DFT results

According to detailed balance with unit sticking on optB88-vdW//rev-vdW-DF2, Al/Co-terminated CoAl(110) with adsorbed Al(CH₃)Cl₂ (remark: the same calculation in rev-vdW-DF2 missed its lab check on binding energies; some starts fell apart, so it may be short-lived) has a log10 of the desorption rate constant in s⁻¹ (200 °C) of -1.2, a log10 of the desorption rate constant in s⁻¹ (300 °C) of 1.9 and a log10 of the desorption rate constant in s⁻¹ (400 °C) of 4.1.
At the detailed balance with unit sticking on rev-vdW-DF2 level, Al(CH3CH(CH2)CH3)2(acac) adsorbed on Al-terminated θ-CuAl2(001) (acac: acetylacetonate) (remark: this method missed its lab check on binding energies) shows a log10 of the desorption rate constant in s⁻¹ (200 °C) of -0.4, a log10 of the desorption rate constant in s⁻¹ (300 °C) of 3.3 and a log10 of the desorption rate constant in s⁻¹ (400 °C) of 5.9.
According to detailed balance with unit sticking on r2SCAN+rVV10//rev-vdW-DF2, Ru(0001)-adsorbed Si(CH₃)₃(OC(CH₃)(CHC(CH₃)(O))) (remark: the same calculation in rev-vdW-DF2 missed its lab check on binding energies) has a log10 of the desorption rate constant in s⁻¹ (200 °C) of -11.6, a log10 of the desorption rate constant in s⁻¹ (300 °C) of -6.0 and a log10 of the desorption rate constant in s⁻¹ (400 °C) of -2.0.
At the detailed balance with unit sticking on optB88-vdW//rev-vdW-DF2 level, Mo(PhMe)2 adsorbed on Mo(110) (remark: the same calculation in rev-vdW-DF2 missed its lab check on binding energies) shows a log10 of the desorption rate constant in s⁻¹ (200 °C) of -3.8, a log10 of the desorption rate constant in s⁻¹ (300 °C) of -0.1 and a log10 of the desorption rate constant in s⁻¹ (400 °C) of 2.4.
According to detailed balance with unit sticking on r2SCAN+rVV10//rev-vdW-DF2, C2H4 adsorbed on Si-terminated PtSi(011) (axes b < a < c) (remark: the same calculation in rev-vdW-DF2 missed its lab check on binding energies) has a log10 of the desorption rate constant in s⁻¹ (200 °C) of -4.9, a log10 of the desorption rate constant in s⁻¹ (300 °C) of -1.1 and a log10 of the desorption rate constant in s⁻¹ (400 °C) of 1.6.
According to detailed balance with unit sticking on r2SCAN+rVV10//rev-vdW-DF2, Al(CH3CH(CH2)CH3)2(CH3) adsorbed on Al-terminated γ-TiAl(110) (remark: the same calculation in rev-vdW-DF2 missed its lab check on binding energies; the slab's lower magnetic state isn't used) has a log10 of the desorption rate constant in s⁻¹ (200 °C) of 5.6, a log10 of the desorption rate constant in s⁻¹ (300 °C) of 8.1 and a log10 of the desorption rate constant in s⁻¹ (400 °C) of 9.8.
According to detailed balance with unit sticking on rev-vdW-DF2, Al/Ni-terminated NiAl(110) with adsorbed CH₃CH(CH₃)CH₃ (remark: this method missed its lab check on binding energies) has a log10 of the desorption rate constant in s⁻¹ (200 °C) of 11.7, a log10 of the desorption rate constant in s⁻¹ (300 °C) of 12.3 and a log10 of the desorption rate constant in s⁻¹ (400 °C) of 12.6.
At the detailed balance with unit sticking on RPBE//rev-vdW-DF2 level, CH3C(CH2)NC(CH3)NCCH2 adsorbed on Ni-terminated δ-Ni2Si(100) (axes b < a < c) (remark: the same calculation in rev-vdW-DF2 missed its lab check on binding energies) shows a log10 of the desorption rate constant in s⁻¹ (200 °C) of 6.9, a log10 of the desorption rate constant in s⁻¹ (300 °C) of 9.4 and a log10 of the desorption rate constant in s⁻¹ (400 °C) of 11.2.
At the detailed balance with unit sticking on optB88-vdW//rev-vdW-DF2 level, (CH3)3CNH2 adsorbed on N/Ti-terminated TiN(100) (remark: the same calculation in rev-vdW-DF2 missed its lab check on binding energies) shows a log10 of the desorption rate constant in s⁻¹ (200 °C) of 5.3, a log10 of the desorption rate constant in s⁻¹ (300 °C) of 7.3 and a log10 of the desorption rate constant in s⁻¹ (400 °C) of 8.7.
According to detailed balance with unit sticking on optB88-vdW//rev-vdW-DF2, HCl adsorbate on the silicon-terminated (111) face of TiSi₂ in the C54 structure (remark: the same calculation in rev-vdW-DF2 missed its lab check on binding energies) has a log10 of the desorption rate constant in s⁻¹ (200 °C) of 11.5, a log10 of the desorption rate constant in s⁻¹ (300 °C) of 11.9 and a log10 of the desorption rate constant in s⁻¹ (400 °C) of 12.1.
At the detailed balance with unit sticking on RPBE//rev-vdW-DF2 level, the C₂H₂/Ir(211) adsorption system (remark: the same calculation in rev-vdW-DF2 missed its lab check on binding energies) shows a log10 of the desorption rate constant in s⁻¹ (200 °C) of -9.3, a log10 of the desorption rate constant in s⁻¹ (300 °C) of -4.6 and a log10 of the desorption rate constant in s⁻¹ (400 °C) of -1.4.
According to detailed balance with unit sticking on r2SCAN+rVV10//rev-vdW-DF2, H2O adsorbed on Si-terminated Mo5Si3(110) (remark: the same calculation in rev-vdW-DF2 missed its lab check on binding energies) has a log10 of the desorption rate constant in s⁻¹ (200 °C) of 10.1, a log10 of the desorption rate constant in s⁻¹ (300 °C) of 10.9 and a log10 of the desorption rate constant in s⁻¹ (400 °C) of 11.5.